{"formula": "bare (110) face of tungsten", "case": "reaction HCOOH → CHO2* + H* (by C-H scission), 1.13 nm² supercell", "xc": "rev-vdW-DF2//r2SCAN+rVV10", "remark": "not checked against measurements", "reaction energy (from the separated reactants to the adsorbed products) [eV]": -2.16}
{"formula": "hexagonal beryllium (Be)", "sg": "P6_3/mmc, no. 194", "case": "(11-20) facet, slab t = 15.8 Å, (1×1) relaxed, layer spacing at cut d = 1.13 Å, Be site 1.01 Å below top atom", "xc": "DFT-r2SCAN", "outward displacement from the bulk site [Å]": 0.03, "lateral displacement from the bulk site [Å]": 0.02, "shortest Be-Be distance [Å]": 2.162}
{"formula": "Si0.5Ge0.5(100), with OH on each dimer's Si and H on its Ge, on alternate sides of the row", "case": "reaction O-H* + HfCl4 → O-HfCl3* + HCl (first ligand exchange), 1.22 nm² surface cell", "xc": "RPBE//r2SCAN+rVV10", "remark": "r2SCAN+rVV10 missed its lab check on barriers; one random arrangement of the alloy", "activation barrier (from the adsorbed state) [eV]": 0.64, "transition-state energy (relative to the separated reactants) [eV]": 0.68, "reverse barrier (from the adsorbed products) [eV]": 0.59, "overall barrier (largest rise from any state to a later one, desorption included) [eV]": 0.68}
{"formula": "hydroxylated MgO(111), with 13.1 bridging OH per nm²", "case": "surface Mg atom (bonded to 5 O, and to O of the adsorbate; 1.1 Å below the adsorbate-free surface's top heavy atom; one of 3 alike) beside reacted atomic O (turned into HO2 (with OH from the slab, on Mg)), coverage 1.09 per nm²", "xc": "r2SCAN+rVV10", "remark": "other products may be lower", "shortest bond length Mg-O [Å]": 2.01, "longest bond length Mg-O [Å]": 2.11, "bond length Mg-O (to the adsorbate) [Å]": 2.02}
{"formula": "HfZrO4", "sg": "P21", "case": "Ta on Zr's site, an ordered alloy", "xc": "r2SCAN with HSE06 band edges", "remark": "this method missed its lab check on levels", "zero phonon line (hole capture at charge 0) [eV]": 4.62, "relaxation energy (hole capture at charge 0) [eV]": 0.84, "mean phonon energy (hole capture at charge 0) [meV]": 77, "lower bound on the Huang Rhys factor (hole capture at charge 0)": 11.0, "classical barrier to nonradiative capture (hole capture at charge 0) [eV]": 4.23, "emission width at 300 K (hole capture at charge 0) [eV]": 0.63}
{"formula": "monoclinic HfO2(010) between TiN(001) electrodes", "case": "model's only Hf atom bonded to five O in the monoclinic HfO2(010) in a stack", "xc": "PBEsol on r2SCAN geometries", "remark": "atoms' shifts narrowly missed their lab check; one small model of the interface; the stack has a lower, rebuilt form; the shift's zero is unsure by a few tenths of an eV; the frozen core made Hf's shifts 21% too large in test molecules", "initial-state Hf 4f binding-energy shift (relative to the mean line 3 to 5.5 Å from the metal in the monoclinic HfO2(010)) [eV]": 0.26}
{"formula": "metal-ferroelectric-metal stack of (001)-oriented P4mm PbZr0.5Ti0.5O3 and Pt(001) electrodes at zero bias", "case": "17 cation planes thick, ending in PbO, ordered alloy, fcc Pt strained to fit the film, abrupt single-domain model, planes counted from the interface that the polarization points away from", "xc": "r2SCAN+rVV10", "remark": "not checked against measurements", "out-of-plane polar cation-anion offset in cation plane 7 [Å]": 0.46, "out-of-plane polar cation-anion offset in cation plane 8 [Å]": 0.35, "out-of-plane polar cation-anion offset in cation plane 9 [Å]": 0.47, "out-of-plane polar cation-anion offset in cation plane 10 [Å]": 0.35, "out-of-plane polar cation-anion offset in cation plane 11 [Å]": 0.47, "out-of-plane polar cation-anion offset in cation plane 12 [Å]": 0.35}
{"formula": "amorphous SiO2 with 4.1×10¹⁴ OH/cm²", "case": "reaction O-[C4H12NSi]* + Ru(dmpd)2 → O-Ru(dmpd)* + [C4H12NSi]dmpd (Ru(dmpd)2 = bis(2,4-dimethylpentadienyl)ruthenium) at a full inhibitor layer of bis(dimethylamino)dimethylsilane (bound by SiMe2(NMe2)2 + H* → SiC4H12N* + C2H7N; 2.1 per nm²), 1.45 nm² supercell", "xc": "ωB97M-V//r2SCAN+rVV10", "remark": "not checked against measurements; a higher saddle may lie on the way; a spectator ligand has slipped on or left its metal; one patch of a glass that a learned potential made; the slab has a lower form", "transition-state energy (relative to the separated reactants) [eV]": 3.71, "activation barrier (from the adsorbed state) [eV]": 4.70}
{"formula": "cubic diamond (carbon)", "case": "chromium interstitial", "xc": "DD-RSH-CAM", "remark": "a lower state may be missing; this method missed its lab check", "highest stable charge [e]": 2}
{"formula": "H-passivated Si(100)-2×1 surface made up of H–Si–Si–H dimers", "case": "band of the Si-H stretch of SiH bonded to three Si (4 modes per cell) at the reacting site after the step Si-H* + MoCl5 → Si-MoCl4* + HCl, cell area 1.2 nm²", "xc": "r2SCAN+rVV10", "remark": "the product may have lower forms", "harmonic wavenumber of the band's lowest mode [cm-1]": 2178, "harmonic wavenumber of the band's highest mode [cm-1]": 2183}
{"formula": "amorphous mixed oxide of indium, gallium and zinc in the atomic proportions 1:4:1", "case": "O atom (bonded to 1 In, 1 Ga and 1 Zn; 3.68 Å from the defect) at interstitial H (charge -1; as a hydroxyl; nearest metals Ga at 2.6 Å, In at 2.7 Å, In at 2.8 Å, In at 2.9 Å and Zn at 2.9 Å)", "xc": "HSE06 on r2SCAN geometries", "remark": "such values missed their lab check; a learned potential made the glass; metals trap two of the electrons, and in HSE06 such forms are almost never as stable as charge +1; includes a lasting rearrangement of the glass", "quadrupole coupling C_Q of ¹⁷O [MHz]": 5.59}
{"formula": "α-aluminum oxide", "case": "nitrogen interstitial, charge +2, spin 1/2, about C1 symmetry, nucleus: Al with 6 O at 1.79 to 2.13 Å, 2.91 Å from the atom with the most spin", "xc": "PBEsol on HSE06 geometries", "remark": "a lower, rearranged state exists; the isotropic part lacks core polarization", "isotropic ²⁷Al hyperfine coupling a [MHz]": 16.9, "axial ²⁷Al hyperfine coupling b (A∥ = a + 2b) [MHz]": 1.93}
{"formula": "amorphous mixed oxide of indium, gallium and zinc in the atomic proportions 1:3:6", "case": "O atom (bonded to 1 Ga and 2 Zn; 2.50 Å from the defect) at an O vacancy holding one H (charge -1; as H on metal; the missing O was bonded to 1 In, 2 Ga and 1 Zn; nearest metals Ga at 1.7 Å, Ga at 1.7 Å, Zn at 1.9 Å, In at 2.6 Å and Ga at 3.2 Å)", "xc": "DFT-r2SCAN", "remark": "not checked against measurements; a learned potential made the glass; metals trap two of the electrons, and in HSE06 such forms are almost never as stable as charge +1; without the cell's charged background, about 0.2 eV higher per unit of positive charge; with the core hole its sign may differ", "initial-state O 1s binding-energy shift (relative to its element's mean in the defect-free film) [eV]": -0.32, "initial-state O 1s binding-energy shift (relative to the same atom without the defect) [eV]": -0.30}
{"formula": "O dangling bond (backed by one Ge) with added H near the interface of GeO2 on Ge(001) (model 2)", "case": "in the amorphous GeO2, 4.3 Å away from interface 2", "xc": "DFT-HSE06", "remark": "one site in one model; a lower structure may be missing; includes a wider rearrangement of the stack; not checked against measurements", "binding energy (positive if bound) relative to interstitial H 3.8 Å into the amorphous GeO2 (Fermi level at the VBM of Ge) [eV]": 2.00, "binding energy (positive if bound) relative to interstitial H 3.8 Å into the amorphous GeO2 (Fermi level at mid-gap of Ge) [eV]": 2.00, "binding energy (positive if bound) relative to interstitial H 3.8 Å into the amorphous GeO2 (Fermi level at the CBM of Ge) [eV]": 1.34}
{"formula": "an O vacancy near the interface of amorphous Al2O3 on amorphous SiO2", "case": "2.1 Å into the amorphous Al2O3 from interface 1", "xc": "DFT-r2SCAN", "remark": "one site in one model; a metastable level in HSE06; an unsure charge correction; a lower structure may be missing; the same calculation in HSE06 missed its lab check", "transition level above valence band of amorphous Al2O3 (+2/+1) [eV]": 3.42}
{"formula": "the gas-phase ion-pair formation e⁻ + C6H5Br → C6H4Br⁺ (SMILES Brc1[c]cccc1) + H⁻ + e⁻", "case": "parent molecule: bromobenzene", "xc": "CCSD(T)//ωB97X-D3(BJ)", "remark": "not checked against measurements", "thermochemical threshold energy at 0 K [eV]": 12.70}